Computed values

Within r²SCAN0, a neutral vacancy on the tellurium sublattice (V_Te) (4-fold site) in CdTbRbTe₃ [Cmcm] (simulation box of 36 atoms) (remark: not the ground state) is found to have a cell spin magnetic moment of 36 μB and a largest atomic spin magnetic moment of 5.916 μB. A substitutional scandium impurity at the copper site (Sc_Cu) in chalcopyrite-type CuPN₂ (1/8 substitution) was studied in HSE06 hybrid DFT (remark: doubtful: it includes the strain energy of another functional's geometry), where its substitutional energy equals 0.9 eV. The (11-20) surface of Nb₂CSi [P6₃/mmc] (8.0 Å thick film) was studied in vdW-DF2 (remark: doubtful: it includes the strain energy of another functional's geometry), where its surface energy per unit area equals 2.0 J/m². Within DFT (PBEsol), the (10-10) surface of RuBe₂ [P6₃/mmc] (11.2 Å thick film) is found to have a DOS within ~0.2 eV of E_F of 0.696 states/eV per atom. Within HSE03, the (010) surface of Sr2ScNbO6 [P21/c] (11.4 Å film) is found to have an ionization potential of 6.6 eV. Within DFT (PBEsol), BiCdSb [P3m1] (remark: doubtful) is found to have a mean Fermi speed of 7.935 10⁵ m/s. Within HSE06 hybrid DFT, a substitutional tungsten impurity at the titanium site (W_Ti) in Rh₃Ti [Pm-3m] (1/8 substitution) is found to have a substitutional energy of 1.2 eV. A neutral oxygen self-interstitial (Oᵢ) in Ti₈C₄N₃O [R-3m] (32 atoms per supercell, pure elements as reference) was studied in DFT (PBEsol), where its formation energy E_f equals 1.8 eV. CuCaBaN [Cmcm] was studied in r2SCAN meta-GGA, where its E_form equals -0.5 eV/atom. A substitutional tin impurity at the germanium site (Sn_Ge) (site 1 of 2) in ScGeSbTe₄ [Cm] (25% Sn doping) was studied in HSE06 hybrid DFT (remark: doubtful), where its lattice parameter c equals 12.11 Å and its lattice volume change on a per-atom basis equals 1.534 %. Within r²SCAN+D3(BJ), Zn substituting for Pd (next to 11 Ag and 1 Pd) in Pd3Ag13 [Amm2] (1 in 6) is found to have a DOS within ~0.4 eV of E_F of 0.261 states/eV per atom. A neutral Pd vacancy (next to 4 Al and 8 Pd) in MoPd6Al [P4/mmm] (32-atom cell) was studied in DFT (PBEsol), where its mean radial displacement of the defect's first coordination shell (positive outward) equals -0.030 Å and its largest displacement of a host atom equals 0.047 Å. The (110) surface of GaCo₂Ir [F-43m] (8.2 Å thick film) was studied in r2SCAN meta-GGA, where its DOS within ~0.2 eV of E_F equals 0.555 states/eV per atom, its spin polarization near E_F equals -35.48 % and its largest atomic spin magnetic moment equals 2.277 μB. A neutral vacancy on the gold sublattice (V_Au) (site 1 of 7) in InCuAu₁₄ [Amm2] (32 atoms per supercell, pure elements as reference) was studied in r2SCAN meta-GGA, where its formation energy E_f equals 0.4 eV. Within PET-OMAD-S (machine-learned potential), a neutral vacancy on the indium sublattice (V_In) (next to 9 Ag and 3 In) in In₄Ag₅ [P-1] (36-atom simulation cell, In-rich chemical potentials) (remark: doubtful) is found to have a formation energy E_f of 0.6 eV. Within r2SCAN meta-GGA, CoIr₂Ge₄ [C2/m] is found to have a closest atom–atom distance of 2.352 Å.